Computed values

PBEsol+DMFT run on CoNi4Ir7 [Cmmm] finished: largest persistent d-electron local moment in the paramagnet = 0.347 μB, maximum instantaneous local moment of a d shell = 1.524 μB, quasiparticle mass enhancement factor m*/m_b = 1.300
PBEsol+DMFT run on Mn2FeIr2CoGa2 [P-4m2] finished: largest persistent d-electron local moment in the paramagnet = 3.422 μB, maximum instantaneous local moment of a d shell = 3.618 μB
PBEsol+DMFT run on B19 TiPd [Pmma] finished: largest persistent d-electron local moment in the paramagnet = 0.313 μB, maximum instantaneous local moment of a d shell = 1.675 μB, quasiparticle mass enhancement factor m*/m_b = 1.275
PBEsol+DMFT run on IrRh2Ga3 [P4/mmm] finished: largest persistent d-electron local moment in the paramagnet = 0.040 μB, maximum instantaneous local moment of a d shell = 1.166 μB, quasiparticle mass enhancement factor m*/m_b = 1.072
PBEsol+DMFT run on delta-VN finished: largest persistent d-electron local moment in the paramagnet = 0.423 μB, maximum instantaneous local moment of a d shell = 1.779 μB, quasiparticle mass enhancement factor m*/m_b = 1.574
PBEsol+DMFT run on Cr2B [I4/mcm] finished: largest persistent d-electron local moment in the paramagnet = 0.204 μB, maximum instantaneous local moment of a d shell = 1.911 μB, quasiparticle mass enhancement factor m*/m_b = 1.251
PBEsol+DMFT run on Co4LiGaGe2 [P4/nmm], 2/2 superlattice finished: largest persistent d-electron local moment in the paramagnet = 0.249 μB, maximum instantaneous local moment of a d shell = 1.365 μB, quasiparticle mass enhancement factor m*/m_b = 1.495
PBEsol+DMFT run on Co3Ni3Pt2 [Pmmm], 1/1 superlattice finished: largest persistent d-electron local moment in the paramagnet = 1.232 μB, maximum instantaneous local moment of a d shell = 1.764 μB, quasiparticle mass enhancement factor m*/m_b = 2.638
PBEsol+DMFT run on Rh2Cu3Ni3 [Pmmm], 1/1 superlattice finished: largest persistent d-electron local moment in the paramagnet = 0.293 μB, maximum instantaneous local moment of a d shell = 1.191 μB, quasiparticle mass enhancement factor m*/m_b = 1.680
PBEsol+DMFT run on D022 VPd3 finished: largest persistent d-electron local moment in the paramagnet = 1.097 μB, maximum instantaneous local moment of a d shell = 2.222 μB, quasiparticle mass enhancement factor m*/m_b = 1.853
PBEsol+DMFT run on NaLiTiCrSe4 [P2], 2/2 superlattice finished: largest persistent d-electron local moment in the paramagnet = 3.568 μB, maximum instantaneous local moment of a d shell = 3.739 μB
PBEsol+DMFT run on KRbTiCl5 [Pmm2], 2/2 superlattice finished: largest persistent d-electron local moment in the paramagnet = 0.992 μB, maximum instantaneous local moment of a d shell = 1.406 μB
PBEsol+DMFT run on Heusler MnCo2Si [Fm-3m] finished: largest persistent d-electron local moment in the paramagnet = 3.275 μB, maximum instantaneous local moment of a d shell = 3.479 μB
PBEsol+DMFT run on NbPt3 [I4/mmm] finished: largest persistent d-electron local moment in the paramagnet = 0.114 μB, maximum instantaneous local moment of a d shell = 1.706 μB, quasiparticle mass enhancement factor m*/m_b = 1.062
PBEsol+DMFT run on NbCrN [P4/nmm] finished: largest persistent d-electron local moment in the paramagnet = 0.118 μB, maximum instantaneous local moment of a d shell = 1.913 μB, quasiparticle mass enhancement factor m*/m_b = 1.219
PBEsol+DMFT run on WIrCo2 [Amm2] finished: largest persistent d-electron local moment in the paramagnet = 0.343 μB, maximum instantaneous local moment of a d shell = 1.500 μB, quasiparticle mass enhancement factor m*/m_b = 1.498
PBEsol+DMFT run on MnSeS [P3m1], 3 + 3 superlattice finished: largest persistent d-electron local moment in the paramagnet = 3.017 μB, maximum instantaneous local moment of a d shell = 3.272 μB
PBEsol+DMFT run on Ti2GaC MAX phase [P63/mmc] finished: largest persistent d-electron local moment in the paramagnet = 0.080 μB, maximum instantaneous local moment of a d shell = 1.549 μB, quasiparticle mass enhancement factor m*/m_b = 1.106
PBEsol+DMFT run on Ir2Co2SiGe [P4mm], 1 + 1 superlattice finished: largest persistent d-electron local moment in the paramagnet = 0.407 μB, maximum instantaneous local moment of a d shell = 1.451 μB, quasiparticle mass enhancement factor m*/m_b = 1.423
PBEsol+DMFT run on A15 Mo3Si finished: largest persistent d-electron local moment in the paramagnet = 0.084 μB, maximum instantaneous local moment of a d shell = 1.740 μB, quasiparticle mass enhancement factor m*/m_b = 1.094
PBEsol+DMFT run on MoPt2-type VPt2 [Immm] finished: largest persistent d-electron local moment in the paramagnet = 0.300 μB, maximum instantaneous local moment of a d shell = 1.910 μB, quasiparticle mass enhancement factor m*/m_b = 1.263
PBEsol+DMFT run on omega-phase Ti finished: largest persistent d-electron local moment in the paramagnet = 0.125 μB, maximum instantaneous local moment of a d shell = 1.696 μB, quasiparticle mass enhancement factor m*/m_b = 1.214
PBEsol+DMFT run on Zr3Ru2Ir [P4/mmm] finished: largest persistent d-electron local moment in the paramagnet = 0.097 μB, maximum instantaneous local moment of a d shell = 1.476 μB, quasiparticle mass enhancement factor m*/m_b = 1.074
PBEsol+DMFT run on Heusler NbCo2Al [Fm-3m] finished: largest persistent d-electron local moment in the paramagnet = 0.544 μB, maximum instantaneous local moment of a d shell = 1.707 μB, quasiparticle mass enhancement factor m*/m_b = 2.002
PBEsol+DMFT run on FeCoRuGe [F-43m], 1/1 superlattice finished: largest persistent d-electron local moment in the paramagnet = 2.651 μB, maximum instantaneous local moment of a d shell = 2.833 μB
PBEsol+DMFT run on Ti2C [I41/amd] finished: largest persistent d-electron local moment in the paramagnet = 0.082 μB, maximum instantaneous local moment of a d shell = 1.568 μB, quasiparticle mass enhancement factor m*/m_b = 1.186
PBEsol+DMFT run on WCo4Pt [F-43m] finished: largest persistent d-electron local moment in the paramagnet = 0.521 μB, maximum instantaneous local moment of a d shell = 1.535 μB, quasiparticle mass enhancement factor m*/m_b = 1.731
PBEsol+DMFT run on Co2Ni [Pnma] finished: largest persistent d-electron local moment in the paramagnet = 0.905 μB, maximum instantaneous local moment of a d shell = 1.643 μB, quasiparticle mass enhancement factor m*/m_b = 2.380
PBEsol+DMFT run on NbTaCo3Ag [R3m] finished: largest persistent d-electron local moment in the paramagnet = 0.322 μB, maximum instantaneous local moment of a d shell = 1.778 μB, quasiparticle mass enhancement factor m*/m_b = 1.406
PBEsol+DMFT run on YLuNi4Sb2 [P-6m2], 1 + 1 superlattice finished: largest persistent d-electron local moment in the paramagnet = 0.084 μB, maximum instantaneous local moment of a d shell = 0.970 μB, quasiparticle mass enhancement factor m*/m_b = 1.292
PBEsol+DMFT run on NbIr3 [P63/mmc] finished: largest persistent d-electron local moment in the paramagnet = 0.000 μB, maximum instantaneous local moment of a d shell = 1.701 μB, quasiparticle mass enhancement factor m*/m_b = 1.009
PBEsol+DMFT run on PtNiGe [P4/nmm] finished: largest persistent d-electron local moment in the paramagnet = 0.000 μB, maximum instantaneous local moment of a d shell = 0.961 μB, quasiparticle mass enhancement factor m*/m_b = 1.120